Computed values

Si<sub>Al</sub> in AlGaCu<sub>2</sub>O<sub>4</sub> in #164 (in the growth limit that most favours this defect) was studied in r2SCAN with HSE06 band edges, where its formation energy with Fermi level at valence band top (charge +1) equals 0.47 eV. CrCeB<sub>4</sub> in #55 was studied in r2SCAN + SOC, where its magnetic anisotropy constant equals 0.10 MJ/m³ and its magnetic anisotropy energy equals 0.040 meV per magnetic atom. Within r2SCAN+U, Bi2MgMnO6 in R3 is found to have a rms displacement along one axis at 0 K (Bi) of 0.032 Å, a rms displacement along one axis at 0 K (Mg) of 0.048 Å, a rms displacement along one axis at 0 K (Mn) of 0.034 Å and a rms displacement along one axis at 0 K (O) of 0.057 Å. Within r2SCAN meta-GGA, TiTaP<sub>3</sub>O<sub>12</sub> in #161 (absolute temperature 300 K) is found to have a lattice thermal conductivity of 1.5 W/(m K), an isotopically pure lattice thermal conductivity of 1.5 W/(m K), a lattice thermal conductivity in 100 nm grains of 1.5 W/(m K), a lattice thermal diffusivity of 0.79 mm²/s and a heat capacity weighted anharmonic linewidth percent of frequency of 3.8. Within r2SCAN meta-GGA, Pt<sub>6</sub>Rh<sub>2</sub>Ta in #136 is found to have a field gradient's asymmetry (Ta) of 0.51, a field gradient Vzz (Rh) of -0.40 ×10²¹ V/m² and a field gradient's asymmetry (Rh) of 0.10. Within r2SCAN + SOC, tetragonal Fe3B in I-4 is found to have a magnetic anisotropy constant of 0.063 MJ/m³ and a magnetic anisotropy energy of 0.0052 meV per magnetic atom. Measurements on Fe3B (I-4) find a magnetic anisotropy constant of -0.32 MJ/m³ (tetragonal, 298 K). Within r2SCAN+rVV10, Al<sub>2</sub>GaSb<sub>3</sub> in #9 is found to have a rms displacement along one axis at 298 K (Ga) of 0.105 Å, a rms displacement along one axis at 298 K (Al) of 0.104 Å and a rms displacement along one axis at 298 K (Sb) of 0.097 Å. Al<sub>4</sub>Fe<sub>3</sub>Mn in #123 was studied in r2SCAN meta-GGA, where its energy above hull equals 13 meV/atom. Pd(001) on LiTaO3(11−20) (lithium niobate structure) was studied in r2SCAN+rVV10 with HSE06 band edges, where its electron barrier equals 1.99 eV. beta-Zr<sub>2</sub>N<sub>2</sub>S was studied in r2SCAN + SOC (remark: The undoped crystal's own electrons and holes change the coefficient by 10 μV/K or more up to 10¹⁸ per cm³ at 900 K, and the second set's often at heavier doping and lower temperature too. Those values hang on the gap, and on giving electrons and holes the same relaxation time. r2SCAN usually makes a gap too narrow. HSE06 gives these bands a gap of 1.43 eV), where its undoped Seebeck coefficient with scattering by density of states (900 K) equals 81 μV/K. Pm-3m TaIr3(100) on Cm B4C(010) was studied in r2SCAN+rVV10, where its interface dipole equals 0.23 eV. Within r2SCAN+rVV10 with HSE06 band edges, NiBr<sub>2</sub> (0001) grown on PbS (111) (remark: this method missed its lab check) is found to have a conduction offset (film less substrate) of 0.62 eV. rock-salt samarium monosulfide in #225 (4f electrons treated as valence) was studied in DFT (PBEsol), where its energy of formation equals -2.26 eV per atom. In the lab, it shows a formation enthalpy of -431 kJ/mol (cubic, 298 K). Within r2SCAN + SOC, MnGeTe<sub>4</sub> in #10 is found to have an orbital moments (spins along [1 0 0.17], Mn) of 0.063 μB. γ-copper(I) bromide (using the r²SCAN-relaxed structure) was studied in G0W0@r2SCAN, plus r2SCAN's shift by spin-orbit coupling, where its computed band gap equals 2.43 eV. Measurements on CuBr (F-43m) find a band gap of 2.94 eV (cubic, 300 K, direct). Within r2SCAN meta-GGA, Au-197 Mossbauer data on AuSr<sub>2</sub>Ba in #166 is found to have a quadrupole splitting (Au) of 0.26 mm/s, a field gradient Vzz (Au) of 2.43 ×10²¹ V/m² and a field gradient's asymmetry (Au) of 0.00.